formula, space group, case, theory, remark, result, experiment
orthorhombic NbRuIn2Sn3, Cmce, -, r2SCAN meta-GGA, -, volume 22.9 Å³/atom, -
monoclinic NaV4O8, Cm, -, r2SCAN+U, -, mean voltage of taking out all its Na 2.81 V, -
orthorhombic SrLaTiMoO6(101) surface, Pmmm, -, r2SCAN meta-GGA, perhaps lowered by a distortion, surface energy 1.41 J/m2, -
Ge2N, Pm, -, r2SCAN meta-GGA, -, volume 16.6 Å³/atom, -
wurtzite ZnTe, -, -, r2SCAN+rVV10, -, density 5.70 g/cm³; cohesive energy 2.62 eV/atom, "ZnTe (F-43m): density 5.636 g/cm³ (300 K), cohesive energy 2.25 eV per atom (298 K)"
rhombohedral Ti2B2N, R-3m, -, r2SCAN meta-GGA, -, shear modulus 214.5 GPa; Young's modulus 509 GPa, -
CoGaSe3, P1, -, r2SCAN+rVV10, -, energy of formation -0.48 eV/atom, -
rhombohedral HfN(01-15) surface, R-3m, -, DFT (PBEsol), -, work function 3.48 eV, HfN (Fm-3m): work function 3.7 eV
monoclinic CoMo2S4, C2/m, "double counting: fixed, kelvin: 600", PBEsol+DMFT at 600 K with a fixed double counting, -, "magnetic ions' share of the states at the poorer edge of the gap by DMFT, taken as 0 if there is no gap or a wide band sets it 0.00 %", -
triclinic Cu2Sn2O5, P1, -, r2SCAN+rVV10, the magnetic order is undecided, largest atomic moment 0.55 μB; magnetisation 0.01 T; size of the spin polarisation at Fermi level 47 %; lead of parallel spins over the best other order 0.0 meV per magnetic atom, -
Na2Fe2F7, Imma, -, r2SCAN+U, -, net moment 0.09 μB/atom, Na2Fe2F7 (weberite): saturation moment per atom 0.0682 μB (4.2 K)
Ge3SiTe5, I4/mcm, -, r2SCAN+rVV10, -, energy of formation 0.16 eV/atom, -